Simulation summary

1. lithium carbide in Cmce, #64: HSE06 calculated minimum direct energy gap 4.90 eV
2. Mg<sub>2</sub>TeS in I-42d, #122, (110)-oriented surface: r2SCAN surface formation energy 0.5 J/m^2
3. indium monoselenide in Pnnm, #58, (001)-oriented surface: r2SCAN surface formation energy 0.4 J/m^2
4. BeMg<sub>15</sub>Si<sub>16</sub>As<sub>32</sub> in P-4, #81: r2SCANh calculated electronic band gap 1.9 eV
5. Mo<sub>3</sub>CaSe<sub>4</sub> in P-1, #2: r2SCAN shear modulus 29 GPa, Young's modulus (Y) 72 GPa
6. CrSnTe2 in R-3m: r2SCAN+rVV10 maximum local magnetic moment 3.83 μ_B, magnetic polarization J 0.43 T, magnitude of the spin polarisation P at the Fermi energy 93 %, FM stabilisation energy against the most favourable competing order 91 meV per magnetic atom
7. YRh3O6 in P212121: r2SCAN net magnetic moment μ 0.0 μB per atom
8. W<sub>6</sub>Nb<sub>4</sub>Ta<sub>14</sub>GeS<sub>3</sub> in P4mm, #99, He in an interstitial position: PBEsol He binding energy (one added atom) -1.79 eV, relaxation volume of one He interstitial 177.2 Å^3, change in total magnetic moment of the cell on adding one He atom 0.00 μ_B
9. PbW<sub>11</sub>V in I4/mmm, #139: r2SCAN calculated electronic band gap 0.0 eV
10. Ni<sub>2</sub>TaTeSe in Pnma, #62: HSE06 calculated electronic band gap 0.0 eV
11. InAu<sub>3</sub>CuPd<sub>5</sub> in C2/m, #12: r2SCAN formation energy per atom -0.2 eV per atom
12. BaLu2Te4 in Pnma: the study of doping limits (r2SCAN+rVV10, against HSE06's band edges) p-type doping limit relative to the valence band maximum -0.67 eV, n-type Fermi-level pinning position below the conduction band edge -0.96 eV
13. Hf2TiO6 in C2/c, (301) surface: r2SCAN+U surface formation energy 1.3 J/m^2
14. Mg<sub>45</sub>Y<sub>12</sub>Lu in R3m, #160: r2SCAN formation energy per atom -0.1 eV per atom
15. Se8S in P3121: r2SCAN B<sub>0</sub> 13 GPa
16. SnBeAg<sub>2</sub>S<sub>4</sub> in I-4, #82, S vacancy defect: the study of a defect in DD-RSH-CAM (with r2SCAN's lattice and size correction) donor level below the CBM (DD-RSH-CAM) 1.92 eV, ΔE between deepest V<sub>anion</sub> level and nearest band edge (DD-RSH-CAM) 0.71 eV